Computed values

GaN, Si(Ga)-Li(Ga) pair, charge 0, spin 1/2, about Cs symmetry, nucleus: Ga with 4 N at 1.95 Å, 4.37 Å from the atom with the most spin, mean of 2 alike by HSE06 hybrid DFT (remark: the isotropic part lacks core polarization) => ⁶⁹Ga isotropic hyperfine coupling -6.84 MHz, axial hyperfine coupling constant b of ⁶⁹Ga (with A∥ = a + 2b) 0.81 MHz